Calculated properties

| formula | space group | system | method | remark | result |
|---|---|---|---|---|---|
| Al$_{2}$GaInSe$_{6}$ | R3, rhombohedral | - | HSEsol | doubtful: it includes the strain energy of another functional's geometry | GaAlSe$_3$–InAlSe$_3$ mixing energy (R32 endmembers as reference) 2.746 meV/atom |
| Ti$_3$NbCN$_3$ | R3m, no. 160 | oxygen at the nitrogen position (site 2 of 3), 16.7% O doping | r2SCAN meta-GGA | - | DOS near E$_F$ (about ±0.4 eV) 0.443 states/eV per atom |